Compound & Space group & Theory & Remark & Bulk modulus [GPa] & measured \\
\hline
NaHgSb & P63/mmc & PET-MAD-S 1.6+D3(BJ) (machine-learned potential) & - & 32 & - \\
HfSi$_3$O$_8$ & Immm & SevenNet-l3i5 (machine-learned potential) & - & 246 & - \\
CuPt-ordered InGaAs$_2$ & - & GGA-PBEsol & - & 60 & - \\
zinc(II) sulfide & P4$_2$/mnm & PET-OMat-S (machine-learned potential) & - & 64 & ZnS (sphalerite, F-43m): bulk modulus = 75.2 GPa \\
Fe$_3$CoPtNi & P4mm & MACE-MPA-0 (machine-learned potential) & - & 183 & - \\
cubic perovskite AgMgF$_3$ & Pm$\bar{3}$m & GGA-PBEsol & - & 88 & - \\
In$_2$TeSe & P6$_3$mc & rev-vdW-DF2 & - & 23 & - \\
AuMn & Pm$\bar{3}$m & WC & not the ground state & 132 & - \\